DFT results

Crystal & Space group & Theory & Result \\
\hline
tetragonal MoO2F & P4/mbm & r²SCAN+rVV10 & volume 14.1 Å³/atom \\
monoclinic Tl2HgCd3Te5 & Pm & r²SCAN+rVV10 & density 7.03 g/cm³; energy above competing phases 27 meV/atom; cohesive energy 2.38 eV/atom \\